Computed values

formula & space group & case & theory & result \\
\hline
monoclinic CdS$_{3}$Zn$_{2}$ & Cc, #9 & S 2p XPS peak, reference: 2H-TaS2, in space group 194 & r²SCAN & binding energy relative to the valence band maximum 160.83 eV; BE shift 0.02 eV; initial-state contribution to the core-level shift -0.67 eV; final-state contribution to the core-level shift 0.70 eV \\
M'-LuTaO4 & P2/c & Ta 4f core level, reference: tantalum, in space group 229 & r²SCAN & binding energy relative to the valence band maximum 23.41 eV; BE shift 1.81 eV; initial-state contribution to the core-level shift -0.16 eV; final-state contribution to the core-level shift 1.97 eV \\
crednerite (CuMnO$_{2}$) & - & O 1s XPS peak & r2SCAN+U & binding energy relative to the valence band maximum 529.67 eV \\
rhombohedral F$_{6}$K$_{4}$Pb & R$\bar{3}$c, #167 & Pb 4f7/2 XPS peak & HSE06 & binding energy relative to the valence band maximum 135.26 eV \\
Mg2VO3 & P-3m1 & Mg 2p3/2 core level & HSE06 & binding energy relative to the valence band maximum 50.08 eV \\
tetragonal O$_{3}$PbTi & - & O 1s XPS peak, reference: IrO2, in space group 136 & r²SCAN & binding energy relative to the valence band maximum 528.43 eV; BE shift -1.57 eV; initial-state contribution to the core-level shift -2.51 eV; final-state contribution to the core-level shift 0.95 eV \\
monoclinic Ag$_{3}$Br$_{2}$F$_{6}$Sb & C2/m, #12 & Ag 3d XPS peak, reference: silver, in space group 225 & r²SCAN & binding energy relative to the valence band maximum 367.36 eV; BE shift -0.94 eV; initial-state contribution to the core-level shift -2.90 eV; final-state contribution to the core-level shift 1.96 eV \\
monoclinic AgAlO$_{6}$Si$_{2}$ & C2/c, #15 & Ag 3d XPS peak, reference: silver, in space group 225 & r²SCAN & binding energy relative to the valence band maximum 367.39 eV; BE shift -0.91 eV; initial-state contribution to the core-level shift -3.11 eV; final-state contribution to the core-level shift 2.20 eV \\